DFT results

- clean Si(100)-p(2×2) with buckled dimers, surface Si atom (bonded to 3 Si, and to S of the adsorbate; 0.5 Å below the adsorbate-free surface's top heavy atom) beside intact adsorbed H2S, coverage 0.85 × 10¹⁴ cm⁻²: r²SCAN on r²SCAN+rVV10 geometries (remark: at best metastable, as a reacted form is lower) ground-state q$_{Bader}$(Si) 0.04 e, Bader charge on Si in the core-hole state, including the charge of the hole -0.80 e
- β-silicon nitride, C-C pair (C$_\text{N}$–C$_\text{Si}$), N site (3 × Si, 1.73–1.74 Å), q = -3: DFT (r2SCAN) net Bader charge of one silicon atom located 3.6 Å from the centre of the defect 3.06 e, net Bader charge of one silicon atom located 3.7 Å from the centre of the defect 3.07 e, net Bader charge of one nitrogen atom located 3.7 Å from the centre of the defect -2.32 e, net Bader charge of one nitrogen atom located 4.4 Å from the centre of the defect -2.26 e
- quartz (silica) (P3$_2$21), B substituting for Si, charge -1, atom: Si with 4 O at 1.58 to 1.64 Å, 2.9 Å from the defect: DFT (r2SCAN) Si Bader charge q (ground state) 3.23 e, Si Bader charge variation ΔQ with respect to the perfect lattice 0.00 e